Computed values

OFR2 predicts that monoclinic ordered Mo₀.₇₅W₀.₂₅Te₂ [Pm, no. 6] (remark: doubtful: it includes the strain energy of another functional's geometry) has a mixing energy relative to MoTe₂ and WTe₂ in the P21/m structure of -0.069 meV/atom.